DFT results

* Li-Ni-Sn compound LiNi2Sn in Fm-3m, No. 225: DFT-PBE bulk modulus 110 GPa
* lithium silver fluoride LiAgF4 in P21/c, No. 14, +4.5% strain applied along the [100] axis: PET-MAD-S 1.6+D3(BJ) (machine-learned potential) energy relative to the unstrained cell 5.135 meV/atom, uniaxial stress, positive in tension 2.536 GPa